Simulation summary

According to DFT-PBEsol, a N_O center (5-fold site) in Na2BaMgP2O8 (P-3) (substitution level 1/24) has a substitution energy E_sub of 5.42 eV.

At the DFT (r2SCAN) level, a W_Cr center (12-fold site) in Cr23C6 (Fm-3m) (substitution level 1/23) shows a substitution energy E_sub of 0.75 eV.

According to DFT (r2SCAN), Pb substituting for Ge in Sr2Pt3Al4Ge (P-4m2) (1 in 4) has a substitution energy E_sub of 0.80 eV.

According to DFT-PBEsol, a Ga_Zn center (site 2 of 3) in Sr2Zn4In3Ge (C222) (substitution level 1/12) has a substitution energy E_sub of -0.26 eV.

At the optB86b-vdW level, a Mg_Ti center in hexagonal zinc metatitanate (substitution level 1/8) (remark: doubtful: it includes the strain energy of another functional's geometry) shows a substitution energy E_sub of 5.84 eV.

According to PET-OMAD-S (machine-learned potential), a Ti_Sc center (12-fold site) in Sc6RhAs2 (P31m) (substitution level 1/18) has a substitution energy E_sub of 0.27 eV.

According to mBEEF, a Br_Se center in RbAg3Se2 (P-3m1) (substitution level 1/12) (remark: doubtful: it includes the strain energy of another functional's geometry) has a substitution energy E_sub of 0.83 eV.

At the OFR2 level, Ge substituting for Cd in rock-salt CdS (Fm-3m) (1 in 27) (remark: doubtful: it includes the strain energy of another functional's geometry) shows a substitution energy E_sub of 0.60 eV.

At the PET-OMat-S (machine-learned potential) level, a Pb_Bi center in BaPd4BiP2 (P4/mmm) (substitution level 1/4) shows a substitution energy E_sub of -0.07 eV.

According to r²SCAN+D3(BJ), an O_S center (site 1 of 2) in TaS2 (tantalum(IV) sulfide) (R-3m) (substitution level 1/16) has a substitution energy E_sub of -1.66 eV.

According to rVV10, a Sb_S center (site 2 of 3) in Ta3MoS6Se2 (Imm2) (substitution level 1/12) has a substitution energy E_sub of 2.62 eV.

At the DFT (LDA) level, a P_N center (next to 1 Al, 4 Sc and 1 Y) in YSc2AlN4 (Cmmm) (substitution level 1/16) (remark: doubtful: it includes the strain energy of another functional's geometry) shows a substitution energy E_sub of 3.79 eV.